Calculated properties

| Crystal | Symmetry | Case | Theory | Remark | Result |
|---|---|---|---|---|---|
| amorphous In-Ga oxide (In:Ga = 1:2) | - | O atom (bonded to 3 In and 1 Ga at 1.93 to 2.56 Å), defect-free, quenched sample 5 | r2SCAN with semicore states | such values missed their lab check; a learned potential made the glass | C_Q(¹⁷O) 3.45 MHz |
| dissociation of adsorbed CH₂CHCH into adsorbed CHCHCH and H on Rh(100) | - | - | optB88-vdW//rev-vdW-DF2 | the same calculation in rev-vdW-DF2 missed its lab check | energy barrier for the surface reaction from the adsorbed initial state 0.30 eV |
| amorphous In-Ga-Zn-O (In:Ga:Zn = 5:1:6) | - | O atom (bonded to 2 In and 2 Zn; to 1 In and 3 Zn without the defect; 2.50 Å from the defect) at an O vacancy (charge +2; the missing O was bonded to 1 In and 2 Zn; nearest metals In at 2.2 Å, Zn at 2.7 Å, Zn at 2.8 Å, Zn at 2.8 Å and Zn at 3.0 Å) | LAK on r2SCAN geometries | such values missed their lab check; a learned potential made the glass; includes a lasting rearrangement of the glass | C_Q(¹⁷O) -2.78 MHz |
| Cl_i defect in amorphous In-Ga-Zn oxide, cation ratio In:Ga:Zn = 4:1:1 | - | at a site where it rests at charge -1 as a chloride ion, with Cl bonded to Zn at 2.33 Å, Zn at 2.52 Å, In at 2.64 Å, Fermi level at the conduction band minimum, against ½Cl2 | HSE06 hybrid DFT | a learned potential made the glass; not checked against measurements; one site in one model; includes a lasting rearrangement of the glass | E_f (q = -1) -0.99 eV |
| bilayer of H-WSTe (S-W-Te from the bottom) in AbA CaC stacking | - | sites lettered from the bottom, anions in capitals | optB86b-vdW | not checked against measurements; rough, as the gap is nearly or fully closed | energy of the valence band top measured from the vacuum level above -3.261 eV; conduction-band minimum (CBM) measured from the upper-surface vacuum level -3.213 eV |
| amorphous SiO₂ with a surface OH concentration of 4.1 per nm² | - | reaction O-H* + O-NbF4* → (O)2NbF3* + HF (later ligand exchange; following O-H* + NbF5 → O-NbF4* + HF; the grafted Nb is bonded to one O and one OH of the surface), 1.45 nm² cell | ωB97M-V//r2SCAN+rVV10 with a CCSD(T) cluster correction | r2SCAN+rVV10 missed its lab check on barriers; a lower path may exist; one patch of a glass that a learned potential made; the saddle may be that of another motion | activation energy barrier (Ea) 1.07 eV; backward barrier from the adsorbed products 0.02 eV; overall reaction barrier, maximum energy rise from any state to a subsequent state, including product desorption 1.33 eV |
| Si(100)-(2×1), with one OH and one H on each dimer, and every OH on the same side of the row | - | reaction O-H* + O-Sn(NMe2)3* → (O)2Sn(NMe2)2* + HNMe2 (later ligand exchange; following O-H* + Sn(NMe2)4 → O-Sn(NMe2)3* + HNMe2; the grafted Sn is bonded to one O of the surface), 1.18 nm² cell | HSE06-D3(BJ)//r2SCAN+rVV10 | r2SCAN+rVV10 missed its lab check on barriers; may be largely strain | reaction barrier 0.37 eV; backward activation energy from the adsorbed product complex 0.51 eV; effective barrier with desorption included (largest climb from any state to a later one along the reaction path) 0.50 eV |
| the gas-phase oxidative addition IrCl3 + CH3OH → IrH(CH3O)Cl3 | - | - | PBE0-D3(BJ)//ωB97X-D3(BJ) | the same calculation in ωB97M-V missed its lab check on activation energies; strong spin-orbit coupling is left out | activation enthalpy ΔH‡ at 298 K for the triplet pathway from isolated reactants 38.6 kJ mol⁻¹ |
| aqueous OH⁻ etching of the Si–O bond of Si(OH)₃-OC₂H₅ (cluster model of deposited SiO₂) | - | 3 further explicit waters, etchant at 1 mol/L, associative path | B3LYP-D4/C-PCM | this method missed its lab check | Gibbs free energy increase at 25 °C between the two points that define the ωB97M-V barrier 64.5 kJ mol⁻¹ |
| amorphous Ga-Zn-O with Ga:Zn = 5:1 | - | Zn atom (bonded to 5 O at 1.92 to 2.27 Å), defect-free, quenched sample 7 | LAK on r2SCAN geometries | such values missed their lab check; a learned potential made the glass; the sign means little, as η is near 1 | C_Q(⁶⁷Zn) 16.6 MHz |
| MeOH adsorbed on bare tetragonal SrTiO3(001), TiO2-ended | - | coverage 0.83 per nm², intact | rev-vdW-DF2//r2SCAN+rVV10 | the real surface's reconstruction is left out | ΔE_ads (negative means binding) -0.98 eV |
| metathesis reaction TaHF₄ + AlH₃ → TaH₂F₃ + AlH₂F in the gas phase | - | - | collision-limit rate theory on ωB97M-V//ωB97X-D3(BJ) | not checked against measurements; no saddle was found, and the real rate may be far lower; the pair may be trapped as a complex | log10 rate constant (upper bound, cm3 molecule-1 s-1, 100 °C, high-P limit) -9.4; log10 rate constant (upper bound, cm3 molecule-1 s-1, 200 °C, high-P limit) -9.4; log10 rate constant (upper bound, cm3 molecule-1 s-1, 300 °C, high-P limit) -9.3; log10 rate constant (upper bound, cm3 molecule-1 s-1, 400 °C, high-P limit) -9.3 |
| unsupported 5-cation-layer HfO₂ (101) slab cleaved from the tetragonal P42/nmc phase | - | indexed on a 3.6 × 3.6 × 5.2 Å cell, with 1 × (O added as a peroxide) on each face per 45 Å² cell | PBEsol on r2SCAN+rVV10 geometries | not checked against measurements; the bare film is only metastable | adsorption energy per O atom as peroxide, relative to the bare film and O₂ (negative if favorable) -0.225 eV |
| the reaction TaH(NH3)Cp2* → Ta(NH3)Cp2* + H* on N-terminated ε-TaN(10-11) | - | - | harmonic transition-state theory on rev-vdW-DF2 | this method missed its lab check on barriers; the barrier may be far too high, as the path may not begin at the reactant's lowest pose | common logarithm of the rate constant of the back reaction in s⁻¹ per site, at 300 °C and unit coverages -1.2 |
| Al(EtCp)(CH3)2 adsorbed on Al/Ru-terminated RuAl(110) | - | - | RPBE//rev-vdW-DF2 | the same calculation in rev-vdW-DF2 missed its lab check; an adsorbate's ring lies on the surface, and has nearly left its metal | binding energy to the surface (negative if bound) -0.68 eV; formation energy referenced to solid Al and gas-phase CH₄ and H₂ 8.66 eV |
| reaction Si(SiH₃)(OH)₂-SiH₃ + OH⁻ (Si-Si cleavage, aqueous, Si cluster model) | - | 2 further explicit waters, etchant at 1 mol/L, associative path | ωB97M-V/SMD//B3LYP-D4 | this method missed its lab check | G_rel of the reactant complex (RC) at 25 °C, with the infinitely separated reactants set to zero -24.0 kJ mol⁻¹; Gibbs free energy of the first transition state (Si-O bond formation) relative to the separated reactants at 25 °C 20.1 kJ mol⁻¹; Gibbs free energy of the first intermediate (adduct) relative to the separated reactants at 25 °C -0.9 kJ mol⁻¹; Gibbs energy change from the separated reactants to transition state 2 (Si–Si bond scission) at 25 °C 1.7 kJ mol⁻¹; G_rel of intermediate 2 after bond scission and attachment of a new group to the center (25 °C, reference: separated reactants) -32.1 kJ mol⁻¹; Gibbs free energy change at 25 °C from the isolated reactants to the third transition state (transfer of hydrogen) -29.2 kJ mol⁻¹ |
| wurtzite AlN | P63mc | Mg on Al's site next to Zn on Al's site, charge +1, spin 3/2, about C1 symmetry, nucleus: Mg with 4 N at 1.98 to 2.25 Å, part of the defect, 2.25 Å from the atom with the most spin | HSE06 hybrid DFT | the ground state is unsure; the isotropic part lacks core polarization | isotropic hyperfine constant a(²⁵Mg) 4.53 MHz; b(²⁵Mg) = (A∥ − a)/2 -0.58 MHz |
| Ga₂O₃ in the amorphous phase | - | Ga atom (bonded to 4 O; 2.48 Å from the defect) at interstitial H (charge -1; as a hydroxyl; nearest metals Ga at 2.4 Å, Ga at 2.5 Å, Ga at 2.6 Å, Ga at 2.6 Å and Ga at 2.9 Å) | HSE06 on r2SCAN geometries | such values missed their lab check; a learned potential made the glass; metals trap two of the electrons; includes a lasting rearrangement of the glass | quadrupole interaction constant C_Q of the ⁷¹Ga nucleus 12.4 MHz |
| Si₂₂C₂₂O₃₃H₆₆ model of organosilicate glass (SiCOH) with a methyl-to-silicon ratio of 1 | - | reaction Si-CH3 + H2S → Si-SH + CH4 of one molecule with one Si-CH3 bond, at one 1.85 Å bond picked for a low product, with the attacked Si bonded to 2 O and 2 C, and the leaving C to 3 H and 1 Si at angles of 111°, 111° and 112° to the bond | transition-state theory on r2SCAN+rVV10 | not checked against measurements; the glass is a bond-switching model; may be several orders of magnitude too high; no tunnelling or back reaction | log10 of the rate constant in s⁻¹ from the pre-reaction complex at 25 °C -23.9; reaction rate per bond at 25 °C in equilibrium with a gas reservoir at 1 bar (log10 of the value in s⁻¹) -28.6 |
| CN/CoAl(110) adsorption system (Al/Co-terminated, 6.6 AlCl/nm² preadsorbed) | - | 0.91 nm² cell | optB88-vdW//rev-vdW-DF2 | the same calculation in rev-vdW-DF2 missed its lab check on clean surfaces; an adsorbed state may be short-lived | formation energy (gas-phase references: CH₄, NH₃, H₂) 1.81 eV; shift in adsorption energy vs. the clean surface (positive if weaker) 0.23 eV |
| Si DB with two Si and one O nearest neighbours near the interface of Si(001)/SiO₂/HfO₂:La | - | 0.5 Å into the Si from interface 1, the upper (001) face of Si against SiO2, total charge 0, reaction: Si• + H2 → Si-H + H | HISS | one path at one site in one model; may include a change elsewhere in the stack; the same calculation in HSE06 missed its lab check | reaction energy referenced to isolated reactants, with the products fully separated 0.82 eV |
| Al₀.₇₅Sc₀.₂₅N:Si with compensating cation vacancies, layered hexagonal with the layers fixed flat, cation-site fractions 6.25% Si and 2.08% vacant | - | clamped to the wurtzite phase's (0001) plane at -2% biaxial strain, one quasi-random Al32Sc12Si3N48 cell | DFT (PBEsol) | not checked against measurements | energy difference from the wurtzite film, E − E_film(wurtzite) 376.5 meV per formula unit |
| Co_i in amorphous Y₂Si₂O₇ | - | charge -1, Fermi level at mid-gap, mean over cells' lowest sites | PBEsol on r2SCAN geometries | not checked against measurements; a learned potential made the glass; the glass settled further in some cells | heat of solution relative to bulk Co 4.13 eV; solution energy relative to a free cobalt atom -1.69 eV |
| adsorbed PH₃ on bare Ni(100) | - | coverage 1.04 per nm², intact | r2SCAN+rVV10 | at best metastable, as a reacted form is lower in r2SCAN+rVV10 | net Bader charge of the adsorbate 0.13 e; work function change upon adsorption -0.65 eV; size of the Hirshfeld-partitioned spin moment on the adsorbed species 0.04 μ_B |
| HfZrO₄ (hafnium zirconate) | Pc | V_O-Mg_Hf pair, on the O site with 2 Hf + 2 Zr neighbours at a mean 2.19 Å, net spin 1 μB at charge -1 and 0 μB at charge -2, in a metastable form at charge -1 | HSE06 + one-dimensional multiphonon theory | depends on where the coupling is taken; such values missed their lab check badly, and real capture can be far faster | direct nonradiative multiphonon electron capture cross section at T = 300 K, initial charge state -1 2.5e-17 cm²; direct nonradiative multiphonon electron capture cross section at T = 150 K, initial charge state -1 5.5e-18 cm²; direct nonradiative multiphonon electron capture cross section at T = 450 K, initial charge state -1 5.1e-17 cm²; nonradiative electron capture coefficient at 300 K, direct multiphonon emission, for a center initially in charge state -1 2.1e-10 cm³/s; local Arrhenius activation energy of the electron-capture cross-section σn at about 300 K, trap charge -1 before capture 0.05 eV |
| amorphous In-Ga-Zn oxide (In:Ga:Zn = 1:1:2) | - | O atom (bonded to 1 In and 3 Zn at 1.93 to 2.13 Å), defect-free, quenched sample 7 | LAK on r2SCAN geometries | such values missed their lab check; a learned potential made the glass | C_Q(¹⁷O) 1.90 MHz |
| reaction of WCl₄F₂ with HF to form WCl₃F₃ and HCl in the gas phase | - | - | ωB97M-V//ωB97X-D3(BJ) | this method missed its lab check on activation energies | ΔH‡(298 K) relative to separated reactants on the singlet surface 58.4 kJ mol⁻¹ |
| MnP-type NiSi (101) twin boundary with Ti in place of Ni | - | 0.99 solute atoms per nm² | r2SCAN + Landauer transport | this method missed its lab check on pure metals' clean boundaries; a lower structure may exist; may not be converged | ΔγGB (specific resistance change from the clean GB) 0.030 fΩ m²; resistance-area product 1.70 fΩ m²; electron reflection coefficient R (mean) 51.5 %; conductance per area from the Landauer formula 0.3026 ×10¹⁵ S/m² |
| C vacancy with added 3 H near the interface of SiO2 on the polar faces of 4H-SiC | - | 3.8 Å into the 4H-SiC from interface 1, the Si face, (0001), of 4H-SiC against SiO2 | r2SCAN meta-GGA | one site in one model; not checked against measurements | binding energy (positive if bound) relative to 3 free H atoms (Fermi level at the CBM of 4H-SiC) 7.06 eV |
| a shorted capacitor of wurtzite Al0.75Y0.25N (0001) between C-ended TaC(111) electrodes | - | 8 cation planes thick, ordered alloy with zigzag chains of the rarer cation, rock-salt TaC strained to fit the film, abrupt single-domain model, planes counted from the interface that the polarization points away from | r2SCAN+rVV10 | not checked against measurements; the electrode is strained by up to 6.2% | N(EF) in cation plane 1 0.032 per eV per cation; N(EF) in cation plane 2 0.0015 per eV per cation; N(EF) in cation plane 3 0.00012 per eV per cation; N(EF) in cation plane 4 1.8e-05 per eV per cation; N(EF) in cation plane 5 5e-05 per eV per cation; N(EF) in cation plane 6 0.00026 per eV per cation |
| reaction Ru(CH2CHCHCH2)(PhEt)* → Ru(CH2CHCHCH)(PhEt)* + H* on Ru(10-15) precovered with 5.9 CO per nm² | - | 1.69 nm² cell, PhEt: ethylbenzene | harmonic transition-state theory on rev-vdW-DF2 | this method missed its lab check on clean surfaces' barriers; any barrier to entering the layer is left out; may be too fast, as any rise to the separated fragments isn't counted | log10(reaction probability per collision from the gas) at 300 °C, site blocking by the layer ignored 0.0 |
| freestanding Ga₂O₃ membrane with (100) faces and 6 cation layers, taken from the β polymorph (C2/m) | - | indexed on a 12.2 × 3.0 × 5.8 Å cell, 2×1 cell, bare, doped with 1 Mg for Ga and 1 interstitial H per 35 Å² cell, dopants in the middle layers | r2SCAN on r2SCAN+rVV10 geometries | not checked against measurements | solution energy (taking up rock-salt MgO and H2O and giving off β-Ga2O3) -0.092 eV per Mg; magnitude of the dopant-induced change in the vacuum potential step across the slab 0.17 eV |